Simulation summary

NiAuSn in I4/mmm, No. 139 by LAK (remark: doubtful: it includes the strain energy of another functional's geometry) → heat of formation 0.07 eV atom⁻¹
Mg<sub>6</sub>TeS<sub>5</sub> in Pm, No. 6 by r2SCAN+D3(BJ) (remark: doubtful: it includes the strain energy of another functional's geometry) → heat of formation -1.56 eV atom⁻¹